Calculated properties

## Sc2TeO6 [P321]
r2SCAN results
ΔE_f: -2.7 eV atom⁻¹

## Pb3TiO6 [Cmc21, orthorhombic]
r2SCAN+rVV10 results
ΔE_f: -1.8 eV atom⁻¹

## SrHf(BO3)2 [R-3, rhombohedral]
r2SCAN results
ΔE_f: -3.2 eV atom⁻¹

## HfCuSiAs [P4/nmm, tetragonal]
r2SCAN results
ΔE_f: -0.6 eV atom⁻¹

## Ca2AlSbO6 [P21/c, monoclinic]
r2SCAN results
ΔE_f: -2.8 eV atom⁻¹

## manganese hexafluorozirconate [R-3, rhombohedral]
r2SCAN+U results
ΔE_f: -3.6 eV atom⁻¹

## Gd3Bi5O12 [I-43m, cubic]
r2SCAN results
ΔE_f: -2.2 eV atom⁻¹

## LiFeMoO4Cl [P21/m, monoclinic]
r2SCAN+U results
ΔE_f: -1.9 eV atom⁻¹

## Ba7Sn(BO3)6 [R-3]
r2SCAN results
ΔE_f: -2.9 eV atom⁻¹

## Cu2HgSnSe2S2 [Fmm2]
r2SCAN results
ΔE_f: -0.4 eV atom⁻¹

## SnSe5 [C2/m, monoclinic]
r2SCAN+rVV10 results
ΔE_f: -0.1 eV atom⁻¹

## melilite-type Ca2ZnSi2O7
r2SCAN results
ΔE_f: -3.0 eV atom⁻¹

## K2BiInI6 [R3, rhombohedral]
r2SCAN+rVV10 results
ΔE_f: -1.0 eV atom⁻¹

## sodium tetrachloroferrate [P212121, orthorhombic]
r2SCAN+U+rVV10 results
ΔE_f: -1.4 eV atom⁻¹